DFT results

DFT (PBEsol) predicts that a nanosheet of CuInP2Se6 (+2% uniaxial strain along the shortest lattice vector, other dimensions fixed) has an electron affinity (EA) of 4.59 eV.
DFT (PBEsol) gives a nanosheet of CaI2 (calcium iodide) an electron affinity (EA) of 2.92 eV.
DFT (r2SCAN) gives a nanosheet of HfZrTe2Se2 (in-plane ε_xx = ε_yy = +1.6%) (remark: doubtful) an electron affinity (EA) of 4.84 eV.
MS2 gives a sheet of Pb2SSe (remark: doubtful) an electron affinity (EA) of 2.98 eV.
WC gives a nanosheet of GaTe (gallium telluride) an electron affinity (EA) of 3.96 eV.
DFT (r2SCAN) gives a sheet of Ga6Te3Se2S (+6% uniaxial strain along a shortest lattice vector, other dimensions held) (remark: doubtful) an electron affinity (EA) of 4.54 eV.
hybrid DFT (HSE06) predicts that a nanosheet of YI3 (yttrium iodide) (with the lattice vectors of SbI3) has an electron affinity (EA) of 3.17 eV.
RPBE gives a nanosheet of InBiSb4Se6Te3 (remark: doubtful) an electron affinity (EA) of 4.55 eV.
DFT (PBE) predicts that a nanosheet of AuAlSe2 (gold aluminum selenide) (in-plane ε_xx = ε_yy = +0.75%) (remark: doubtful) has an electron affinity (EA) of 4.64 eV.
SCAN predicts that a sheet of TiPt2S2Se4 (-2% uniaxial strain along a shortest lattice vector) (remark: doubtful) has an electron affinity (EA) of 4.88 eV.
DFT (PBE) predicts that a sheet of ZrS2 has an electron affinity (EA) of 5.27 eV.
PBE+D3(BJ) predicts that a nanosheet of SnBrI (remark: doubtful) has an electron affinity (EA) of 3.77 eV.
DFT (LDA) gives a sheet of SnGeSSe3 (remark: doubtful) an electron affinity (EA) of 5.80 eV.
HSE06@PBE gives a nanosheet of GeS an electron affinity (EA) of 3.05 eV.
HSE06@PBE predicts that a sheet of HgBiSe2S has an electron affinity (EA) of 4.28 eV.
hybrid DFT (HSE06) predicts that a sheet of InTe has an electron affinity (EA) of 3.82 eV.